Simulation summary

substitutional Cl–V_Rh pair diffusion along the Σ3 (111)[1-10] symmetric tilt grain boundary in CsCl-type RhAl by DFT-r2SCAN (remark: not checked against measurements) => defect formation energy at the boundary minus that of the same defect in bulk RhAl -1.49 eV